Calculated properties

An O atom (bonded to 1 In, 2 Ga and 1 Zn at 1.88 to 2.29 Å) in amorphous mixed oxide of indium, gallium and zinc in the atomic proportions 2:3:1 (defect-free, melt-quenched sample 5) was studied in r2SCAN meta-GGA (remark: such values missed their lab check; a learned potential made the glass), where its ¹⁷O quadrupole coupling constant (C_Q) equals -3.23 MHz and its quadrupolar asymmetry parameter η_Q equals 0.35. Within HSE06 hybrid DFT, Sc on Al's site next to interstitial H in wurtzite AlN [P63mc] (net spin 0 μB at charge +1 and 1 μB at charge 0, in a metastable form at charge 0) (remark: one charge is never the lowest (negative U); such energies were too low in their lab check) is found to have an E_opt (vertical), electron photoionization to the conduction band from charge 0 of 1.91 eV and a vertical emission energy for radiative capture of a hole by the defect in charge state 0 of 3.68 eV. (100) cleavage through a layer of substitutional Al on Cu sites in copper [Fm-3m, No. 225] (aluminum sheet concentration 3.92/nm², equivalent to 1 in every 4 primitive planar cells, neutral supercell, split at an interlayer distance of 1.79 Å) was studied in RPBE on rescaled r2SCAN geometries (remark: not checked against measurements), where its relaxed W_sep (total for the two surfaces) equals 2.52 J m-2. Within r2SCAN meta-GGA, α-phase Ga2O3 (R-3c) where H occupies 1.04% of the O sites, dopant density 6.5 × 10²⁰ cm⁻³ (periodic neutral impurities, r2SCAN lattice of the undoped host, spin-orbit coupling neglected) (remark: not checked against measurements) is found to have a Fermi level relative to the conduction band minimum in the rigid-band model of the undoped host with the same number of electrons of 0.883 eV and a rigid-band density of states at the Fermi level of the undoped host at the same electron concentration of 1.3e+21 per eV per cm³. Within HSE06 on r2SCAN geometries, an O atom (bonded to 3 Ga; 3.21 Å from the defect) at an O vacancy with one H 2.5 Å away (charge -1; as H on metal; the missing O was bonded to 2 In, 1 Ga and 1 Zn; the metals nearest to the vacant site are In at 1.8 Å, In at 1.9 Å, Ga at 2.3 Å, Zn at 2.5 Å and Zn at 3.7 Å) in amorphous mixed oxide of indium, gallium and zinc in the atomic proportions 1:3:2 (remark: such values missed their lab check; a learned potential made the glass; metals trap two of the electrons, and in HSE06 such forms are almost never as stable as charge +1) is found to have a ¹⁷O quadrupole coupling constant (C_Q) of 5.60 MHz. Within r2SCAN meta-GGA, gallium diffusing interstitially in ruthenium monosilicide [Pm-3m, No. 221] is found to have a magnetic moment of Ga in the lowest-energy state of 0 Bohr magnetons, a defect-induced volume change upon relaxation, lowest-energy state of 26.1 Å³, a shortest Ga-Ru distance in the lowest-energy state of 2.59 Å and a shortest Ga-Si distance in the lowest-energy state of 2.70 Å. pristine rutile GeO2(110) after adsorption of 0.9 HCl/nm² (1.07 nm² surface cell) was studied in r2SCAN+rVV10 (remark: sensitive to the slab's thickness), where its mean atoms-in-molecules (AIM) charge by Bader partitioning for added Cl with Ge coordination number 1 equals -0.57 e and its mean Cl-Ge bond distance for added Cl coordinated to 1 Ge equals 2.233 Å. Cobalt in an interstitial position in 4H-silicon carbide (polytype 4H, +1 charge state, 2 unpaired electrons, without free-carrier scattering, defect density 1×10^20 cm^-3, averaged over all directions) was studied in PBEsol (partly with r2SCAN force constants) + T-matrix and Boltzmann transport (remark: the same calculation in r2SCAN missed its lab check on dopants that give free carriers; the defect's scattering is probably a little low; leaves out scattering by the defect's spin or reorientation), where its κ_L at 200 K equals 296 W/m-K, its κ_L at 400 K equals 132 W/m-K and its κ_L at 600 K equals 89.9 W/m-K. The lanthanum–aluminum complex (La_Hf–Al_Si) in hafnon (hafnium silicate) (charge -1, spin 1/2, about C1 symmetry, nucleus: O with 1 Si at 1.64 Å and 2 Hf at 2.14 to 2.28 Å, 2.37 Å from the atom with the most spin) was studied in r2SCAN on HSE06 geometries (remark: in a test radical the isotropic part was over 25% off the all-electron value), where its ¹⁷O A_iso equals -38.5 MHz and its ¹⁷O dipolar hyperfine coupling T (A∥ = a_iso + 2T) equals -28.4 MHz. Within r2SCAN+rVV10, a free-standing (111) slab of polar orthorhombic (Pca21) ZrO2 with 6 cation layers (polar axis c, OH⁻ and H⁺ added on the positive and negative faces (1 × each), co-doped 2 Y for Zr and 1 O vacancy per 46 Å² cell, dopants in the positive face's top cation layer) (remark: not checked against measurements; includes a lasting rearrangement of the host) is found to have a ΔE_sol (host + bixbyite Y2O3 → doped host + monoclinic ZrO2) of -0.794 eV per Y. Within r2SCAN meta-GGA, a Ga atom (bonded to 5 O at 1.87 to 2.00 Å) in a-In-Ga-O (cation ratio In:Ga = 3:1) (defect-free, melt-quenched sample 8) (remark: such values missed their lab check; a learned potential made the glass) is found to have a ⁷¹Ga C_Q of 23.0 MHz and a quadrupolar asymmetry parameter η_Q of 0.48. Within r2SCAN+rVV10, an O atom (bonded to H and C; donating an H bond to F) of intact adsorbed acetic acid on fluorinated (101) surface of anatase TiO2 carrying 5.2 terminal (singly bonded) and 5.2 bridging F per nm² (θ = 0.86 nm⁻²) is found to have a bonded O–H distance of 0.98 Å, a bonded O–C distance of 1.31 Å, a H-to-acceptor separation in the H bond donated to fluorine of 1.67 Å and a vertical distance above the highest heavy atom of the adsorbate-free surface of 1.9 Å. Within G0W0@ωB97X-D3(BJ)//ωB97X-D3(BJ), gaseous SiCl(NMe2)3 (name: chlorotris(dimethylamino)silane) is found to have a negative of the energy of occupied level 13 relative to vacuum, counted from the highest, degenerate levels grouped of 17.4 eV. SiH4* + Cl* → SiH3* + HCl* on Si-terminated NiSi2(111) with a Cl precoverage of 9.5 per nm² (surface cell area 1.15 nm²) was studied in rev-vdW-DF2 (remark: the barrier may be too high, as the path starts above the reactants' lowest state; the surface itself rearranges; the layer rearranges into a higher form than its reference, and a lower one may exist), where its Si-H bond length in the transition state (breaking bond) equals 1.91 Å, its hydrogen-chlorine distance in the activated complex (bond being formed) equals 1.46 Å, its rigid-slab imaginary frequency at the first-order saddle point, given as a positive number equals 289 cm⁻¹, its net Bader charge of the adsorbate at the transition state equals -0.06 e and its zero-point energy contribution to the forward activation barrier equals -0.04 eV. Within ωB97M-V/SMD//B3LYP-D4 with 12 explicit outer waters and a learned potential's vibrations, the aqueous conversion of [Zr(C5HF6O2)(OH)3(H2O)] (octahedral, singlet, ligand bound by 2 carbonyl O) to [Zr(C5HF6O2)(OH)3(H2O)2] (capped trigonal prismatic, singlet, ligand bound by 2 carbonyl O) (balanced by liquid water; ligand, in any protonation state: hexafluoroacetylacetonate) (remark: not checked against measurements; unsure by about 10 kJ/mol) is found to have a standard Gibbs energy change (ΔG°, 25 °C) of 6.0 kJ mol⁻¹. Randomly placed W atoms on Al sites in Al3Sc [Pm-3m] (12.0 per 100 lattice sites, or 16% of the Al sites) was studied in r2SCAN on PBEsol geometries, where its approx. Sc share of PDOS(E_F) equals 41 %, its approx. Al share of PDOS(E_F) equals 16 % and its approx. W share of PDOS(E_F) equals 43 %. Within RPBE on r2SCAN geometries, vanadium diffusing interstitially in titanium diboride [P6/mmm, No. 191] (remark: not checked against measurements; may not be converged with the cell's size) is found to have a solution energy at the highest saddle point, relative to bulk V of 10.41 eV. One impact of a neutral 50 eV Ar atom on chlorinated m-HfO2(-111) with 2.3 singly coordinated and 6.9 bridging Cl per nm² (perpendicular incidence, impact site 0.1 Å from the centre of the largest hollow among the top atoms, path missing O (0.6 Å below the top) by 0.14 Å and Hf (0.1 Å below the top) by 1.89 Å, slab temperature 0 K, depth origin at the host's highest atom, increasing downward) was studied in r2SCAN molecular dynamics (remark: one trajectory, not a mean), where its net potential-energy increase ΔE_p after 0.8 fs equals -0.02 eV, its net potential-energy increase ΔE_p after 5 fs equals 0.04 eV, its net potential-energy increase ΔE_p after 9.2 fs equals 0.47 eV, its net potential-energy increase ΔE_p after 13.4 fs equals 1.91 eV, its net potential-energy increase ΔE_p after 17.7 fs equals 4.63 eV and its net potential-energy increase ΔE_p after 22.2 fs equals 7.62 eV. Within HSE06 hybrid DFT, an O vacancy near the interface of GeO2 on Ge(110) (4.4 Å into the amorphous GeO2 from interface 1, at a site bonded to 2 Ge) (remark: one site in one model; a metastable level; this method missed its lab check; includes rebonding) is found to have an offset ΔQ of the potential energy minima in the configuration coordinate diagram, +2/+1 of 15.3 amu^½ Å. Within LC-ωPBE-D3(BJ)/SMD//B3LYP-D4, the Si-N cleavage reaction in the SiN_x wet etch by aqueous H3PO4 (model cluster Si(NH2)2(OH)-NHSiH3) (4 extra explicit H2O, [etchant] = 1 M, associative pathway) (remark: this method missed its lab check; in ωB97M-V/SMD it lies below a neighboring minimum, so is no barrier from that side) is found to have a ΔG(TS4) vs. separated reactants (H transfer, 25 °C) of -53.8 kJ mol⁻¹. The zirconium–chlorine complex (Zr_Al–Cl_O) in α-alumina [R-3c, No. 167] (lowest formation energy configuration for each q) was studied in HSE06 hybrid DFT (remark: the spin is unsure; not checked against measurements), where its charge-state transition level (+1/0) referenced to the VBM equals 6.64 eV, its rate of change with pressure of E_T − E_V for the (+1/0) level equals 13 meV/GPa and its pressure coefficient of E_C − ε(+1/0) equals 39 meV/GPa. gaseous MoCl2(CO)2 (name: dicarbonyldichloromolybdenum) was studied in G0W0@ωB97X-D3(BJ)//ωB97X-D3(BJ) (remark: not checked against measurements), where its negative of the energy of occupied level 7 relative to vacuum, counted from the highest, degenerate levels grouped equals 12.7 eV, its negative of the energy of occupied level 8 relative to vacuum, counted from the highest, degenerate levels grouped equals 13.2 eV, its negative of the energy of occupied level 9 relative to vacuum, counted from the highest, degenerate levels grouped equals 13.6 eV, its negative of the energy of occupied level 10 relative to vacuum, counted from the highest, degenerate levels grouped equals 15.9 eV, its negative of the energy of occupied level 11 relative to vacuum, counted from the highest, degenerate levels grouped equals 16.3 eV and its negative of the energy of occupied level 12 relative to vacuum, counted from the highest, degenerate levels grouped equals 16.8 eV. Within r2SCAN+rVV10//rev-vdW-DF2, the decomposition of surface-bound CCH2CHCC to surface-bound CCHCHCC and hydrogen adatom on Ir(100) (remark: not checked against measurements) is found to have a reaction energy with each species adsorbed separately of -0.26 eV. Within harmonic transition-state theory on rev-vdW-DF2, the elementary step BH2N(C(CH3)(NCH3))(CH3)* → BHN(C(CH3)(NCH3))(CH3)* + H* on the (10-11) surface of ruthenium (remark: this method missed its lab check on barriers) is found to have a log10 of the reverse reaction rate per site in s⁻¹ at unit coverages and 300 °C of 8.6 and a log10 of the reactive sticking coefficient at 300 °C of 0.0. Within DD-RSH-CAM, interstitial Zn in C [Fd-3m] (remark: a lower state may be missing; this method missed its lab check) is found to have a charge-state transition level (+2/0) referenced to the VBM of 1.80 eV and a charge-state transition level (+2/0) under the CBM of 3.76 eV. Within optB86b-vdW on r2SCAN geometries, vacancy-mediated migration of iridium in titanium trialuminide [I4/mmm, No. 139] (Ir substituting for Al together with an Al vacancy as the initial state, whose lowest-energy solute-vacancy complex places Ir on an Ti site) (remark: not checked against measurements; activation energies built on it missed their lab check) is found to have a barrier to migration parallel to the (001) plane of 1.34 eV, an upper-bound activation energy for migration in three dimensions of 1.90 eV and an E_saddle,max (solute hops) − E_min (solute–vacancy pair) of 1.34 eV. Ge on Si's site at the Frank partial of vacancy type in Si [Fd-3m] (Burgers vector 1/3⟨111⟩, line along ⟨110⟩, fault plane (111), core structure: 5/7 ring, with every atom fourfold, one defect per 15.4 Å of line) was studied in dielectric-dependent r2SCAN hybrid on r2SCAN geometries (remark: the same calculation in r2SCAN missed its lab check), where its E_b to the dislocation (q = 0, E_b > 0 attractive) equals 0.13 eV. Within DFT-LDA, Mg/Ge co-doped zinc-blende GaN (4.17% Mg and 4.17% Ge, as fractions of cation sites) (fully relaxed Ga44Mg2Ge2N48 supercell, one special quasi-random structure) (remark: not checked against measurements) is found to have an energy relative to the wurtzite phase of 19.2 meV per formula unit. Within HSE06 hybrid DFT, the hydrogen–gallium complex (H_i–Ga_Hf) in ordered Hf0.5Zr0.5O2 [Pc, No. 7] (polar orthorhombic phase, Hf and Zr in alternate (001) planes, charge -1, spin 1/2, about C1 symmetry, nucleus: O with 1 H at 1.02 Å, 2 Zr at 2.17 to 2.29 Å and 1 Hf at 2.19 Å, 2.91 Å from the atom with the most spin) (remark: this charge is never the stable one) is found to have a smallest-magnitude principal value of the ¹⁷O hyperfine tensor of -62.0 MHz, a ¹⁷O HFC principal value A_ii (second largest in magnitude) of -62.0 MHz, a principal component of A(¹⁷O) with the largest absolute value of -105 MHz and a core-polarisation term of the isotropic ¹⁷O HFCC of 10.9 MHz. Within PBEsol ΔSCF on r2SCAN+rVV10 geometries, an N atom (bonded to C and W) of intact adsorbed W(NtBu)2(NMe2)2 on bare cubic TaN(100), distorted (coverage 0.65 per nm²) (remark: its lab check passed, but had no case like this; the thin slab distorts; the surface is metastable, as it has a lower form; the slab is probably too thin, so it may be 0.4 eV off; at best metastable, as a reacted form is lower; a bond of the surface opens) is found to have an E_B(N 1s) (E_F = 0, calibrated to one experimental line) of 397.07 eV and a XPS chemical shift of N 1s from the substrate component of -1.57 eV. the aqueous cleavage of the Si-O bond of Si(OH)3-OC(O)CH3 (a cluster model of deposited SiO2) by HF (3 further explicit waters, etchant at 1 mol/L, associative path) was studied in ωB97M-V/C-PCM//B3LYP-D4 (remark: this method missed its lab check; the change with temperature is unreliable), where its decadic logarithm of the Eyring–Polanyi rate per bond in s⁻¹ at 80 °C with etchant at 1 mol dm⁻³ equals 4.3. Within harmonic transition-state theory on optB88-vdW//rev-vdW-DF2, the elementary step SiH2I* → SiHI* + H* at the Si/Ti-terminated (0001) surface of Ti5Si3 (remark: the same calculation in rev-vdW-DF2 missed its lab check on barriers; the program warned about an electronic state) is found to have a log10 of the forward rate constant in s⁻¹ at 200 °C of 9.5, a log10 of the forward rate constant in s⁻¹ at 300 °C of 10.2, a log10 of the forward rate constant in s⁻¹ at 400 °C of 10.6 and a log10 of the reverse reaction rate per site in s⁻¹ at unit coverages and 300 °C of 2.7.